* ordered ZrSe0.75S1.25 (P1, no. 1): PET-MAD-S 1.6 (machine-learned potential) shear modulus (Hill average) 34.96 GPa, Young's modulus (Hill average) 91.64 GPa, highest zone-centre vibration of the computed cell 378.3 cm⁻¹, energy of mixing from ZrS2 and ZrSe2 in the P21/c structure 14.81 meV/atom
* B4SbAs3 (P-43m, no. 215): GGA-PBEsol shear modulus (Hill average) 113.5 GPa, Young's modulus (Hill average) 263.3 GPa, energy of mixing from BSb and BAs in the F-43m structure 48.17 meV/atom, Poisson's ratio (Hill average) 0.161, Vickers hardness (empirical estimate) 17.13 GPa, longitudinal speed of sound in a polycrystal 7.131 km/s
* fcc copper: PET-OMat-S (machine-learned potential) shear modulus (Hill average) 48.93 GPa, Young's modulus (Hill average) 132.0 GPa, elastic constant C11 177.9 GPa, elastic constant C12 128.9 GPa, elastic constant C44 77.53 GPa, Poisson's ratio (Hill average) 0.349; vs measured: shear modulus = 48.3 GPa (293 K, 99.9% purity), Young's modulus = 117 GPa (bulk material), C11 = 170 GPa (fcc), C12 = 121 GPa (fcc, single crystal, 298 K), C44 = 75 GPa (from elastic measurements), Poisson's ratio = 0.33 (fcc, approximate)
* HfZrTi4N6 (Pm, no. 6): MACE-MPA-0 (machine-learned potential) shear modulus (Hill average) 137.5 GPa, Young's modulus (Hill average) 348.9 GPa, highest zone-centre vibration of the computed cell 610.6 cm⁻¹, energy of mixing from ZrTi2N3 and HfTi2N3 in the P2/m structure -2.227 meV/atom, Poisson's ratio (Hill average) 0.269, longitudinal speed of sound in a polycrystal 7.766 km/s
* ScSbSeTe2 (R3m, no. 160): PET-OMAD-S+D3(BJ) (machine-learned potential) shear modulus (Hill average) 30.08 GPa, Young's modulus (Hill average) 74.59 GPa, elastic constant C11 83.73 GPa, elastic constant C12 23.85 GPa, elastic constant C13 33.18 GPa, elastic constant C33 83.00 GPa
* Sc2InGaAl4O12 (P1, no. 1): MACE-MPA-0 (machine-learned potential) shear modulus (Hill average) 75.45 GPa, Young's modulus (Hill average) 194.8 GPa, highest zone-centre vibration of the computed cell 743.6 cm⁻¹, energy of mixing from ScGaAl2O6 and ScInAl2O6 in the Cm structure 0.917 meV/atom, Poisson's ratio (Hill average) 0.291, longitudinal speed of sound in a polycrystal 7.830 km/s
* LiBC5 (Amm2, no. 38): PET-MAD-S 1.6 (machine-learned potential) shear modulus (Hill average) 94.40 GPa, Young's modulus (Hill average) 229.8 GPa, Poisson's ratio (Hill average) 0.217, longitudinal speed of sound in a polycrystal 11.17 km/s, transverse speed of sound in a polycrystal 6.713 km/s, elastic Debye temperature 1070 K
* NbW2Si6 (C2/m, no. 12): PET-MAD-S 1.6 (machine-learned potential) shear modulus (Hill average) 166.0 GPa, Young's modulus (Hill average) 381.9 GPa